First-principles data

compound & symmetry & case & theory & remark & result \\
\hline
AgCsO & I4/mmm & - & G0W0@r²SCAN (with r²SCAN's spin-orbit coupling added) & - & calculated least direct gap by G0W0 with spin-orbit coupling 3.00 eV; calculated excess of the least direct gap over the band gap by G0W0 with spin-orbit coupling 0.00 eV \\
gamma-SnF2 & P41212 & - & the Bethe-Salpeter equation (on r²SCAN's bands) & - & binding energy of the lowest singlet exciton by the Bethe-Salpeter equation 0.799 eV; height of the first bright exciton above the lowest singlet 38 meV; separation of the lowest singlet from the first that isn't dark 38 meV; height of the lowest singlet exciton above the lowest triplet 995.8 meV \\
CaZnBeN2 & P3m1 & - & DFT-r2SCAN & - & formation energy -0.72 eV per atom \\
Ir3ThLa2C3 & Pmmm & - & DFT-r2SCAN & - & volume 19.0 Å³ per atom \\
Nb4BaO6 & P4/mmm & - & r²SCAN with the coupling to phonons & - & Sommerfeld coefficient γ in r2SCAN 6.64 mJ/(mol K²) \\
PbIn4AgNa & P4/nmm & - & r²SCAN+rVV10 & - & density 7.53 g/cm³; energy above competing phases 19 meV/atom; cohesive energy 2.67 eV/atom; states at Fermi level 0.36 per eV per atom \\
SnAgAc & P63/mmc & - & DFT-r2SCAN & - & magnetic moment 0.00 μB per atom \\
WNbNaO6 & R3 & - & DFT-r2SCAN & without LO-TO splitting & highest zone-center phonon 996 cm⁻¹ \\
orthorhombic caesium tin bromide & Pnma & - & r²SCAN+rVV10 & - & density-of-states mass of the electrons 0.64 mₑ; electron mass in the lightest direction 0.16 mₑ; electron mass in the heaviest direction 0.53 mₑ; electrons' distance to the next band at their edge 0.01 eV; density-of-states mass of the holes 0.10 mₑ; hole mass in the lightest direction 0.10 mₑ \\
KGeF3 & P21/m & - & HSE06+D3 & - & calculated least direct gap 4.95 eV; density 3.12 g/cm³; energy above competing phases 79 meV/atom \\
RhHg3Se2F5 & Cm & - & DFT-HSE06 & - & calculated band gap 2.66 eV \\
Li3Ce3RuSi2 & Amm2 & - & DFT-r2SCAN & - & formation energy -0.40 eV per atom \\
In4SiO4 & I41/a & - & DFT-r2SCAN & - & density 5.45 g/cm³; energy above competing phases 157 meV/atom; cohesive energy 4.40 eV/atom \\
H3OPbI3 & R3c & - & at 0 K, r²SCAN & - & largest clamped Pockels coefficient r 15.93 pm/V; largest clamped n³r 160.1 pm/V; clamped n³r over the permittivity along the field in the best direction 7.32 pm/V \\
Mg2ZnTeO6 & P-1 & - & DFT-r2SCAN & - & formation energy -2.04 eV per atom \\
Cu2Pt2KSb2 & R-3m & - & DFT-r2SCAN & - & formation energy -0.35 eV per atom \\
Sn2LaNaS4 & I-4m2 & - & r²SCAN+rVV10 & - & formation energy -1.27 eV per atom \\
TlScO2 & R-3m & - & DFT-r2SCAN & - & density 8.01 g/cm³; energy above competing phases 106 meV/atom; cohesive energy 5.50 eV/atom \\
Hg2SCN & P-1 & - & DFT-HSE06 & - & calculated least direct gap 1.61 eV \\
Tc2BaAs2 & Amm2 & - & r²SCAN+rVV10 & - & formation energy -0.67 eV per atom \\
beta-trigermanium tetranitride & P63/m & - & DFT-r2SCAN & - & volume 12.3 Å³ per atom \\
Cu2ZrSn & P63/mmc & - & DFT (LDA) & - & density 8.75 g/cm³; states at Fermi level 0.22 per eV per atom \\
PON (phosphoryl nitride) & Pmmn & - & DFT-r2SCAN & - & magnetic moment 0.00 μB per atom \\
Na5SiP3 & C2/m & temperature: 300 & Boltzmann equation in PET-MAD, on a structure that the potential relaxed and DFT didn't & - & share of the lattice thermal conductivity that is tunnelling between modes at 300 K by the Boltzmann equation in a learned potential 50 %; share of the heat-carrying phonons' scattering that is by four-phonon collisions at 300 K by the Boltzmann equation in a learned potential 14 %; free path beyond which half of the heat is carried at 300 K by the Boltzmann equation in a learned potential 2.4 nm \\